First-principles data

[AM05] Ni2B (I4/mcm), Al substituting for B, 25% Al (remark: doubtful: the k-mesh, or the interpolation on it, may be too coarse): density of states within about 0.4 eV of the Fermi level = 0.669 states/eV per atom
[r²SCAN] TaTi5O12 (C2/m), N substituting for O (site 2 of 5), 1 in 24: density of states within about 0.4 eV of the Fermi level = 0.406 states/eV per atom
[HSE] niobium iron boride Nb2FeB2 (P4/mbm, tetragonal), neutral Fe on the Nb site (Fe_Nb), simulation box of 30 atoms: density of states within about 0.4 eV of the Fermi level = 0.262 states/eV per atom, spin polarisation near the Fermi level = 3.20 %, net spin moment of the cell = 17.88 μB, largest spin moment on one atom = 3.214 μB
[r2SCAN+SOC] Ca4GeP (P4/mmm), Cd substituting for Ca, 1 in 16: density of states within about 0.4 eV of the Fermi level = 0.400 states/eV per atom
[mBEEF] Ba5InSi2 (Fmmm): density of states within about 0.4 eV of the Fermi level = 0.794 states/eV per atom
[HSE] calcium magnesium palladium antimonide Ca2MgPd3Sb4 (P-4m2, tetragonal), Y at the Ca position (Y_Ca), 1-in-8 replacement: density of states within about 0.4 eV of the Fermi level = 0.282 states/eV per atom
[BEEF-vdW] intermetallic ZrIrPtZn (I-4m2, tetragonal), Hf at the Zr position (Hf_Zr), 1-in-8 replacement: density of states within about 0.4 eV of the Fermi level = 0.331 states/eV per atom
[r2SCAN+SOC] intermetallic CoGa4Al (I4/mcm, tetragonal), Zn at the Al position (Zn_Al), 1-in-4 replacement: density of states within about 0.4 eV of the Fermi level = 0.406 states/eV per atom
[TM] TaW2Mo (F-43m), neutral Mo-on-W antisite (next to 4 Mo and 4 W), 32-atom cell: density of states within about 0.4 eV of the Fermi level = 0.456 states/eV per atom
[r2SCAN+rVV10+SOC] intermetallic Pt4NiCuAl9 (Cm, monoclinic): density of states within about 0.4 eV of the Fermi level = 0.445 states/eV per atom
[HSE] Sc2InAlC (P4/mmm), Zn substituting for In, 25% Zn: density of states within about 0.4 eV of the Fermi level = 0.234 states/eV per atom
[TM] Sr4MoWO8 (Cmmm): density of states within about 0.4 eV of the Fermi level = 0.296 states/eV per atom, spin polarisation near the Fermi level = -36.55 %, largest spin moment on one atom = 1.515 μB
[r²SCAN] lanthanum cobalt carbide LaCoC (P42/mmc, tetragonal), Sr at the La position (Sr_La), 1-in-8 replacement (remark: doubtful: the k-mesh, or the interpolation on it, may be too coarse): density of states within about 0.4 eV of the Fermi level = 0.715 states/eV per atom
[GAM] A15 V3Co, Nb at the vanadium position (Nb_V), 1-in-24 replacement: density of states within about 0.4 eV of the Fermi level = 1.117 states/eV per atom
[HSE] cobalt nickel silicide CoNiSi (Pnma, orthorhombic), Mg at the Co position (Mg_Co), 1-in-8 replacement: density of states within about 0.4 eV of the Fermi level = 0.384 states/eV per atom
[GGA-PBEsol] CaCoGa6 (P4/mmm), neutral Ca vacancy, 32-atom cell: density of states within about 0.4 eV of the Fermi level = 0.461 states/eV per atom
[GGA-PBEsol] intermetallic BaSr4Ca4 (I4/mmm, tetragonal), neutral Ba on the Sr site (Ba_Sr), simulation box of 27 atoms: density of states within about 0.4 eV of the Fermi level = 1.405 states/eV per atom
[GGA-PBEsol] chromium niobium titanium nitride Cr3NbTi2N6 (P3m1, trigonal), neutral N interstitial (N_i), simulation box of 48 atoms: density of states within about 0.4 eV of the Fermi level = 0.490 states/eV per atom, spin polarisation near the Fermi level = 22.33 %, net spin moment of the cell = 26.12 μB, largest spin moment on one atom = 2.045 μB
[r2SCAN+D3(BJ)] TaMo3Se6Te2 (P-6m2, hexagonal), Bi at the Mo position (Bi_Mo) (site 1 of 2), 1-in-12 replacement (remark: doubtful: the cells may differ in a second way, such as a distortion that only some of them made, so their differences needn't come from the stated change): density of states within about 0.4 eV of the Fermi level = 0.349 states/eV per atom
[GGA-PBEsol] iridium nickel silicide Ir3Ni5Si8 (Cm, monoclinic), Pd at the Ir position (Pd_Ir) (6-fold site), 1-in-6 replacement: density of states within about 0.4 eV of the Fermi level = 0.249 states/eV per atom
[GGA-PBEsol] intermetallic TiV2Co9 (P4/mmm, tetragonal), neutral Ti vacancy (Vac_Ti), simulation box of 48 atoms: density of states within about 0.4 eV of the Fermi level = 1.226 states/eV per atom, spin polarisation near the Fermi level = -13.17 %, net spin moment of the cell = 7.887 μB, largest spin moment on one atom = 0.795 μB
[HISS] ruthenium cobalt silicide RuCo3Si8 (Fmmm, orthorhombic): density of states within about 0.4 eV of the Fermi level = 0.303 states/eV per atom
[AM05] intermetallic Ta2Co (I4/mcm, tetragonal): density of states within about 0.4 eV of the Fermi level = 0.928 states/eV per atom
[PBEsol+D3(BJ)] intermetallic YbCu4Al8 (Immm, orthorhombic): density of states within about 0.4 eV of the Fermi level = 0.237 states/eV per atom